Formula  Space group  System  Theory  Remark  Result
monoclinic ordered InP0.4As0.2Sb0.4  Cm, No. 8  point defect Se_P, substitution level 1/6  HSE06  -  calculated energy gap between occupied and unoccupied states 0.000 eV
SrCaAgBi  F-43m  Pd substituting for Ag, 1 in 8  r2SCAN+rVV10  -  calculated energy gap between occupied and unoccupied states 0.000 eV
rhombohedral IrLa6O12  R-3, No. 148  neutral point defect V_O (next to 1 Ir), simulation box of 38 atoms  DSH  -  calculated energy gap between occupied and unoccupied states 2.530 eV; net μ_spin per cell 4 Bohr magnetons; maximum site-projected spin moment 1.178 Bohr magnetons
monoclinic ordered In0.625Al0.375P0.375As0.625  Pm, No. 6  neutral point defect V_P (next to 1 Al and 3 In), simulation box of 32 atoms  PBEsol  -  calculated energy gap between occupied and unoccupied states 0.000 eV
monoclinic Sn2PbMgTe4  P2/m, No. 10  -  OFR2  -  calculated energy gap between occupied and unoccupied states 0.000 eV
monoclinic W2AgErO8  C2/m, No. 12  -  HSE06  -  calculated energy gap between occupied and unoccupied states 4.415 eV; maximum site-projected spin moment 2.960 Bohr magnetons
rhombohedral ordered Sn0.0625Ge0.0625Si0.875  R3m, No. 160  neutral point defect V_Si (site 14 of 14), simulation box of 48 atoms  r2SCAN+rVV10  -  calculated energy gap between occupied and unoccupied states 0.000 eV
Zr3TiTe8  -  Bi substituting for Te (next to 1 Ti and 2 Zr) in a sheet, 1 in 24  HSE06  -  calculated energy gap between occupied and unoccupied states 0.000 eV
monoclinic ordered Sn0.125Ge0.875Se0.375Te0.625  Pm, No. 6  -  SG4  -  calculated energy gap between occupied and unoccupied states 0.071 eV
rhombohedral Be4NaAs3  R-3m, No. 166  neutral point defect V_Na, simulation box of 32 atoms  HSE06  -  calculated energy gap between occupied and unoccupied states 0.000 eV
tetragonal Ga2Zn3Ge3N8  P-4, No. 81  neutral point defect V_Ge (site 2 of 2), simulation box of 32 atoms  M08-HX  -  calculated energy gap between occupied and unoccupied states 2.887 eV; net μ_spin per cell 4 Bohr magnetons; maximum site-projected spin moment 0.554 Bohr magnetons
cubic Zn2Mo3N  P4132, No. 213  point defect O_N, substitution level 1/4  PBEsol  -  calculated energy gap between occupied and unoccupied states 0.000 eV
hexagonal VTa3N4  P-6m2, No. 187  neutral point defect Vac_Ta (site 2 of 2), simulation box of 32 atoms  TPSSh  doubtful  calculated energy gap between occupied and unoccupied states 0.078 eV; net μ_spin per cell 1 Bohr magnetons
tetragonal BiMnNa  P4/nmm, No. 129  neutral point defect H_i, simulation box of 24 atoms  PBEsol  -  calculated energy gap between occupied and unoccupied states 0.000 eV
tetragonal Hg7STe6  I-4m2, No. 119  point defect Al_Hg (site 4 of 4), substitution level 1/14  HSE06  -  calculated energy gap between occupied and unoccupied states 0.000 eV
trigonal ordered MoS0.25Se1.25Te0.5  P3m1, No. 156  neutral point defect V_Mo (site 3 of 4), simulation box of 36 atoms  HSE06+D3(BJ)  -  calculated energy gap between occupied and unoccupied states 0.000 eV
Ta3Nb2VAs3P3  C2  Ge substituting for As (next to 2 Nb and 4 Ta), 16.7% Ge  PBEsol  -  calculated energy gap between occupied and unoccupied states 0.000 eV
monoclinic In3Sc2YTe6  C2/m, No. 12  point defect Pb_In (site 2 of 2), substitution level 1/9  SOGGA11  -  calculated energy gap between occupied and unoccupied states 0.000 eV
rhombohedral Zn3Hg3CdTe7  R3m, No. 160  neutral point defect V_Hg (site 3 of 3), simulation box of 42 atoms  PBEsol  -  calculated energy gap between occupied and unoccupied states 0.000 eV
orthorhombic SnHgBaS4  Ama2, No. 40  point defect K_Ba, substitution level 1/4  HSE06  doubtful: a missing or small moment may come from starting with too little spin, or none  calculated energy gap between occupied and unoccupied states 0.000 eV
trigonal ordered In0.25Ga0.25Al0.5N  P3m1, No. 156  neutral point defect V_In (site 2 of 2), simulation box of 48 atoms  DD-r2SCANH  -  calculated energy gap between occupied and unoccupied states 0.974 eV; net μ_spin per cell 3 Bohr magnetons; maximum site-projected spin moment 0.694 Bohr magnetons
trigonal Ac2NOCl  P3m1, No. 156  neutral point defect N_i, simulation box of 30 atoms  HSE06  -  calculated energy gap between occupied and unoccupied states 1.380 eV; net μ_spin per cell 1 Bohr magnetons; maximum site-projected spin moment 0.244 Bohr magnetons
monoclinic Ga7N4P3  Cm, No. 8  -  HSE12s  -  calculated energy gap between occupied and unoccupied states 0.000 eV
orthorhombic SnBePAs  I212121, No. 24  point defect Bi_Sn, substitution level 1/10  HISS  -  calculated energy gap between occupied and unoccupied states 0.563 eV; net μ_spin per cell 1 Bohr magnetons; maximum site-projected spin moment 0.144 Bohr magnetons